At the rev-vdW-DF2 level, the band of the O-H stretch of hydrogen-bonded OH bonded to Si (the higher in wavenumber of 2 such; one mode per cell) at the reacting site after the step Hf-O-H* + AlMe3 → Hf-O-AlMe2* + CH4 (earlier: HfCl4 binds at O-H and loses Cl as HCl, then H2O replaces the grafted group's Cl with OH, releasing HCl (three times)) on hydroxylated α-cristobalite SiO2(101) (single silanols, 4.9 OH/nm²) (1.6 nm² supercell) (remark: not checked against measurements; the product may have lower forms) shows an infrared intensity (per cell, field normal to the surface) of 130 km/mol.
At the DD-PBE0 on HSE06 geometries level, La_Hf-Y_Hf in hafnia in Pca21 (charge -1, spin 1/2, about C1 symmetry, nucleus: Hf with 7 O at 2.04 to 2.25 Å, 4.07 Å from the atom with the most spin) (remark: this charge is never the stable one; the electron may be partly the host's own) shows a net spin on the atom (in its Voronoi cell) of 0.008 electrons.